With HSEsol, we obtain for the (11-20) surface of CuPt-ordered In2PAs (space group R3m) (8.6 Å film) an electron affinity χ of 3.9 eV.

With PBEsol, we obtain for a substitutional O impurity at the C site (site 1 of 3) in Zr3C2N (space group P-31m, #162) (1-in-12 replacement) a density of states within about 0.4 eV of the Fermi energy of 0.325 states/eV per atom.